{"formula": "(001)-oriented Cu2Au surface", "sg": "Cmcm, No. 63", "xc": "DFT-r2SCAN", "surface energy [J m-2]": 1.42}
{"formula": "Hg15Cd16MoO16Se16", "sg": "P1, No. 1", "xc": "DFT-r2SCAN", "shear modulus [GPa]": 13, "Young's modulus [GPa]": 36}
{"formula": "Al2Si2O7", "sg": "C2/c, No. 15", "case": "phosphorus interstitial (P_{i})", "xc": "r²SCAN, against HSE06's band edges", "donor ionisation energy (EC − ED) [eV]": 3.70, "acceptor level above the VBM [eV]": 4.89, "depth of the defect's deepest level from the nearer band edge [eV]": 3.49}
{"formula": "Ti4CoN2", "sg": "C2/m", "xc": "r²SCAN+rVV10", "ΔEf [eV/atom]": -1.05}
{"formula": "ilmenite-type zinc metagermanate", "xc": "an optimally tuned hybrid with spin-orbit coupling", "theoretical band gap [eV]": 5.21}
{"formula": "Gd3SnO", "sg": "Pm-3m, No. 221", "xc": "DFT-r2SCAN", "particle elongation (Gibbs–Wulff construction)": 1, "flatness of the equilibrium crystal habit": 1, "percentage of total facet area from the dominant form in the equilibrium morphology [%]": 38, "weighted surface energy of the Wulff shape [J m-2]": 0.907, "formation energy of a 5 nm nanoparticle [eV/atom]": -1.427, "particle sphericity from the Wulff construction": 0.96}
{"formula": "Ba3Au2", "sg": "R-3, No. 148", "xc": "DFT-r2SCAN", "net magnetic moment μ [μB per atom]": 0.00}
{"formula": "(10-2)-oriented Ba2SnSb3 surface", "sg": "Pm, No. 6", "xc": "r²SCAN+rVV10", "surface energy [J m-2]": 0.47}